With DFT-PBE, we obtain for wurtzite BP a total energy per atom referenced to the zinc-blende (B3) structure of 11.28 meV/atom.
Calculations on rock-salt ScN in Fm-3m (+2% uniaxial strain along [001]) with DFT-PBEsol yield a density of electronic states g(E) within roughly 0.2 eV on either side of the Fermi level of 0.028 states/eV per atom, a strain energy E_s of 4.912 meV/atom and a longitudinal stress in uniaxial tension (+) or compression (−) of 6.807 GPa.
With DFT-PBE, we obtain for hcp Zn in P63/mmc (remark: doubtful) an average Fermi velocity of 13.55 10⁵ m/s.
Calculations on vacancy-ordered double perovskite Cs2SnCl6 in Fm-3m, no. 225 with DFT (LDA) yield a m_e* of 0.55 m_e.